AgCuMgSiSe4 (I-4) / BEEF-vdW / hole mass (harmonic mean over directions) 0.338 m_e / highest zone-centre vibration of the computed cell 384.8 cm⁻¹ / energy of mixing from MgCu2SiSe4 and MgAg2SiSe4 in the I-42m structure 5.066 meV/atom
La4N2S2Se (C2/m) / DFT (r2SCAN) / hole mass (harmonic mean over directions) 1.052 m_e
Ba2SnS4 (Ama2) / DFT (PBEsol) / hole mass (harmonic mean over directions) 0.760 m_e / shear modulus (Hill average) 15.04 GPa / Young's modulus (Hill average) 38.91 GPa / highest zone-centre vibration of the computed cell 338.7 cm⁻¹ / Poisson's ratio (Hill average) 0.293 / longitudinal speed of sound in a polycrystal 3.489 km/s
SrLiAs (P-6m2) / DFT (LDA) (remark: doubtful) / hole mass (harmonic mean over directions) 0.497 m_e
CsO4Br (F-43m) / DFT (r2SCAN) (remark: doubtful) / hole mass (harmonic mean over directions) 3.051 m_e
NaTlTeBr4Cl2 (C2) / DFT (LDA) (remark: doubtful: it relaxed to a cell whose proportions differ from the given one's by over 8%) / hole mass (harmonic mean over directions) 1.325 m_e
PbSr2S3 (P-3m1) / r2SCAN+SOC / hole mass (harmonic mean over directions) 0.490 m_e
Co2P2SeS (P21) / PBEsol+U (remark: doubtful) / hole mass (harmonic mean over directions) 0.326 m_e
Sn3SSe5 (R3) / r2SCAN+rVV10 / hole mass (harmonic mean over directions) 0.988 m_e
GaAuSTe (Cc) / OFR2 / hole mass (harmonic mean over directions) 0.512 m_e
Al2CO (I-42d) / mTASK / hole mass (harmonic mean over directions) 1.268 m_e
Zn4MgSSe4 (I-4m2) / r2SCAN+rVV10 / hole mass (harmonic mean over directions) 0.361 m_e
SnZn4SiO8 (F-43m) / DFT (PBEsol) (remark: doubtful) / hole mass (harmonic mean over directions) 2.324 m_e
NbYO4 (P2/c) / DFT (r2SCAN) / hole mass (harmonic mean over directions) 1.777 m_e
Ga2Al3P3As2 (Imm2) / DFT (r2SCAN) / hole mass (harmonic mean over directions) 0.271 m_e
Cd4MgTe5 (Imm2) / r2SCAN+D3(BJ) / hole mass (harmonic mean over directions) 0.306 m_e
NaKH4N2 (Pm) / r2SCAN+D4 (remark: doubtful) / hole mass (harmonic mean over directions) 1.453 m_e
YLiO2 (P63/mmc) / DFT (PBEsol) / hole mass (harmonic mean over directions) 1.320 m_e / elastic constant C11 190.8 GPa / elastic constant C12 62.25 GPa / elastic constant C13 48.10 GPa / elastic constant C33 226.0 GPa
Pb2SSe (C2/m) / DFT (r2SCAN) (remark: doubtful) / hole mass (harmonic mean over directions) 0.145 m_e
CaLi2GeSe2S2 (Fmm2) / DFT (PBEsol) / hole mass (harmonic mean over directions) 0.602 m_e / shear modulus (Hill average) 19.46 GPa / Young's modulus (Hill average) 49.46 GPa / Poisson's ratio (Hill average) 0.271 / longitudinal speed of sound in a polycrystal 4.192 km/s
Sr4BaN2O2 (C2/m) / r2SCAN+D3(BJ) (remark: doubtful) / hole mass (harmonic mean over directions) 1.943 m_e
NbTaO2Br4I2 (Cm) / rVV10 / hole mass (harmonic mean over directions) 1.441 m_e / highest zone-centre vibration of the computed cell 424.7 cm⁻¹
TlIrTiMg (F-43m) / DFT (r2SCAN) / hole mass (harmonic mean over directions) 0.587 m_e
YInSc2N4 (P2/m) / DFT (PBEsol) / hole mass (harmonic mean over directions) 0.399 m_e / shear modulus (Hill average) 125.3 GPa / Young's modulus (Hill average) 308.3 GPa / Poisson's ratio (Hill average) 0.230 / longitudinal speed of sound in a polycrystal 7.780 km/s
BAl2P2Sb (P3m1) / WC / hole mass (harmonic mean over directions) 0.273 m_e
OsNbSb (F-43m) / DFT (r2SCAN) / hole mass (harmonic mean over directions) 0.521 m_e
Ti2CN4 (P-3m1) / DFT (r2SCAN) / hole mass (harmonic mean over directions) 1.437 m_e
CuLuSrSe2S (Cmc21) / DFT (PBEsol) / hole mass (harmonic mean over directions) 0.445 m_e / shear modulus (Hill average) 23.27 GPa / Young's modulus (Hill average) 61.27 GPa / highest zone-centre vibration of the computed cell 275.8 cm⁻¹ / energy of mixing from SrLuCuSe3 and SrLuCuS3 in the Cmcm structure 9.691 meV/atom / Poisson's ratio (Hill average) 0.317
MgZnCd2Te4 (Cm) / DFT (r2SCAN) / hole mass (harmonic mean over directions) 0.274 m_e / highest zone-centre vibration of the computed cell 258.8 cm⁻¹ / energy of mixing from MgCdTe2 and ZnCdTe2 in the Cm structure 5.209 meV/atom
GeHfO3 (R3m) / DFT (PBEsol) / hole mass (harmonic mean over directions) 1.387 m_e / shear modulus (Hill average) 46.24 GPa / Young's modulus (Hill average) 123.5 GPa / highest zone-centre vibration of the computed cell 808.3 cm⁻¹ / Poisson's ratio (Hill average) 0.335 / longitudinal speed of sound in a polycrystal 5.119 km/s
Sr3Lu4O9 (R3) / DFT (r2SCAN) / hole mass (harmonic mean over directions) 1.309 m_e / highest zone-centre vibration of the computed cell 674.2 cm⁻¹
Al2CaTe4 (P4/nbm) / r2SCAN+D4 / hole mass (harmonic mean over directions) 0.512 m_e